Simulation summary

[DFT (r2SCAN)] Ti2Nb4Ni9 (Cm, No. 8): average bond length from Nb to its 12 closest atoms = 2.674 Å
[DFT (PBEsol)] TiNb2TaCo4Si4 (Pmm2): average bond length from Nb to its 12 closest atoms = 2.643 Å
[DFT (r2SCAN)] Hf5NbPd4Al6 (Amm2, No. 38): average bond length from Nb to its 12 closest atoms = 2.931 Å
[DFT (r2SCAN)] W3Ta2NbPt6 (C2/m, No. 12): average bond length from Nb to its 12 closest atoms = 2.814 Å, average bond length from Ta to its 12 closest atoms = 2.814 Å
[DFT (r2SCAN)] Zr4Nb2Fe3Zn3 (C2/m, No. 12): average bond length from Nb to its 12 closest atoms = 2.907 Å, average bond length from Zr to its 12 closest atoms = 2.924 Å